Calculated properties

Within OFR2, Ta(Ti)^0 (next to 8 Al and 4 Ti) in Ti4TaAl5 (P2/m, no. 10) (30 atoms per supercell, pure elements as reference) (remark: doubtful: it includes the strain energy of another functional's geometry) is found to have a formation energy E_f of 0.29 eV.

A neutral Zn interstitial in Cu3AsS4 (P-43m) (32-atom cell, from the pure elements) was studied in PBEsol (remark: doubtful: a label or description may not fit the structure that was computed), where its formation energy E_f equals 0.33 eV.